DFT results

r²SCAN run on Zn2SiO4-V in Imma, Co substituting for Zn (site 2 of 3), 1 in 8 finished: substitutional energy = 0.92 eV
HSE06 run on LaRuPdSi2 in #119, Ba atom occupying a La lattice site, sublattice concentration 1/9 finished: substitutional energy = 1.91 eV
optB88-vdW run on InSb-I, Ta atom occupying an In lattice site, sublattice concentration 1/16 (remark: doubtful: it includes the strain energy of another functional's geometry) finished: substitutional energy = 2.44 eV
r2SCAN+SOC run on fluorite-type PtAl2 in #225, Lu atom occupying a Pt lattice site, sublattice concentration 1/16 finished: substitutional energy = 3.30 eV
HSE06 run on SrPdAuSi2 in #119, In atom occupying a Si lattice site, sublattice concentration 1/10 finished: substitutional energy = 0.01 eV
r2SCAN+rVV10 run on Hf2S in #194, Ir atom occupying a Hf lattice site, sublattice concentration 1/16 (remark: doubtful: it includes the strain energy of another functional's geometry) finished: substitutional energy = 0.84 eV
optPBE-vdW run on Hf4Zr3C2N5 in #8, S atom occupying a C lattice site (next to 3 Hf and 3 Zr), sublattice concentration 1/6 (remark: doubtful: it includes the strain energy of another functional's geometry) finished: substitutional energy = 0.10 eV
PET-OMat-S (machine-learned potential) run on Sr2Ir3AgGa4 in #21, Al atom occupying a Ga lattice site (site 3 of 3), sublattice concentration 1/12 finished: substitutional energy = -0.22 eV